Meep, on r2SCAN gives BaPbTiNbO6 (F-43m, #216) (gap: HSE06, wavelength: 236, period: 94, width: 28, height: 143) a wire-grid extinction ratio at 236 nm of 47.7 dB and a wire-grid transmittance at 236 nm of 41 %.